## LiPd2Sn (space group Fm-3m, cubic), (111) top surface, current along [10-1], single crystal with fully diffuse surfaces
r2SCAN + a Boltzmann size-effect model results
remark: not checked against measurements; its bulk resistivity comes from a calculation that missed its lab check; the phonons aren't converged; the lattice has imaginary phonons at 295 K in one or more functionals
thin-film resistivity at 295 K and 5 nm thickness: 17.7 μΩ cm
thin-film resistivity at 295 K and 10 nm thickness: 13.5 μΩ cm
thin-film resistivity at 295 K and 20 nm thickness: 11.2 μΩ cm